DFT results

Q: What does hybrid DFT (HSE06) give for a Se vacancy defect in ordered Mg0.5Zn0.5Se (Pna21, orthorhombic) (on the 4a site, fractional coordinates 0.09, 0.13, 0.38)?
A: The transition level above valence band (+2/0) is 1.75 eV, the transition level below conduction band (+2/0) is 1.38 eV, the transition level above valence band (0/-1) is 3.09 eV, the transition level below conduction band (0/-1) is 0.04 eV, the transition level above valence band (-1/-2) is 3.12 eV and the transition level below conduction band (-1/-2) is 0.00 eV.

Q: What does DFT (r2SCAN) give for the (10-11) surface of Au2Al2Sn (P63/mmc) (ending in AlSn over Au)?
A: The work function is 4.33 eV.

Q: What does r²SCAN+rVV10 with HSE06 band edges give for B on the N site in hexagonal boron nitride?
A: The unpaired electrons (charge +2) is 0.00, the unpaired electrons (charge +1) is 1, the unpaired electrons (charge 0) is 0.00, the unpaired electrons (charge -1) is 1 and the unpaired electrons (charge -2) is 0.00.

Q: What does hybrid DFT (HSE06) give for ScOCl (Pmmn)?
A: The theoretical layer band gap is 6.04 eV.

Q: What does DFT (r2SCAN) give for the (110) surface of Zn2OS (I-42d) (ending in Zn over OS)?
A: The surface energy is 0.71 J/m2.

Q: What does r²SCAN with HSE06 band edges give for S on In's site in In2S3 (I41/amd) (site 16h at 0 0.02 0.67) (remark: further charges may be stable)?
A: The unpaired electrons (charge +1) is 0.00 and the unpaired electrons (charge 0) is 1.

Q: What does r²SCAN+rVV10 give for the (10-1) surface plane of CeLaBr4 (P2/m, monoclinic) (terminated by half a layer of Br over half a layer of Ce, half a layer of Br and LaBr2)?
A: The moment within spheres of topmost atoms (Ce) is 1.42 μB.

Task: estimate the DFT (r2SCAN) result for a neutral Fe vacancy defect in Fe3MnB4 (Pm, monoclinic) (1a site (0.26, 0, 0.5), Fe-rich conditions).
Answer: unrelaxed formation energy 1.97 eV and change of net moment -3.2 μB

Task: estimate the r²SCAN with HSE06 band edges result for an O vacancy defect in lutetium niobate (LuNbO4) (P2/c, monoclinic) (Wyckoff position 4g (0.26, 0.44, 0.98)) (remark: further charges may be stable).
Answer: unpaired electrons (charge +2) 0.00, unpaired electrons (charge +1) 1 and unpaired electrons (charge 0) 0.00

Task: estimate the r²SCAN with HSE06 band edges result for an O vacancy defect in V2Nb2SrO11 (Cm, monoclinic) (Wyckoff position 4b at (0.47, 0.26, 0.74), most favourable chemical potential limit for the defect) (remark: further charges may be stable; By its imaginary polar vibration the perfect crystal would distort at 0 K, and these numbers are for the undistorted form).
Answer: formation energy with Fermi level in mid gap -1.15 eV

Task: estimate the DFT (r2SCAN) result for the (110) surface of LiWSbO6 (Pbcn) (ending in LiO over O).
Answer: filled surface states above valence top 0.31 eV, empty surface states below conduction bottom 0.15 eV and tensile surface stress averaged over directions -1.6 N/m

Task: estimate the DFT (r2SCAN) result for a random alloy of BaRu1.5Cr0.5As2 (I4/mmm).
Answer: mean sizes of spin moments in atomic spheres (Cr) 3.05 μB and mean sizes of spin moments in atomic spheres (Ru) 0.08 μB